Simulation summary

At the r2SCAN+D4 level, orthorhombic zirconium nitride bromide [Pmmn] shows a hole mass in the lightest direction of 0.41 mₑ, a hole mass in the heaviest direction of 14.76 mₑ, a holes' distance to the next band at their edge of 0.50 eV and a mean hole mass within the layers of 0.57 mₑ.
At the a calculation of effective masses (r2SCAN on HSE06's structure, without spin-orbit coupling) level, orthorhombic MgZn₂O₃ [Cmc2₁] shows a hole mass in the lightest direction of 2.47 mₑ, a hole mass in the heaviest direction of 3.28 mₑ, a holes' distance to the next band at their edge of 0.02 eV, an electrons' least distance to the next band, among the states near their edge of 4.40 eV and a holes' least distance to the next band, among the states near their edge of 0.00 eV.
According to a calculation of effective masses (r2SCAN on HSE06+D3's structure, without spin-orbit coupling), orthorhombic CsAgCl₂ has a hole mass in the lightest direction of 0.55 mₑ, a hole mass in the heaviest direction of 27.06 mₑ, a holes' distance to the next band at their edge of 0.00 eV, an electrons' least distance to the next band, among the states near their edge of 1.11 eV and a holes' least distance to the next band, among the states near their edge of 0.00 eV.
According to a calculation of effective masses (r2SCAN on HSE06's structure, without spin-orbit coupling), monoclinic K₂LuScS₄ [P2/c] has a hole mass in the lightest direction of 0.55 mₑ, a hole mass in the heaviest direction of 4.78 mₑ, a holes' distance to the next band at their edge of 0.00 eV, an electrons' least distance to the next band, among the states near their edge of 0.00 eV, a holes' least distance to the next band, among the states near their edge of 0.00 eV and a mean mass of the heavier carrier in r2SCAN of 0.79 mₑ.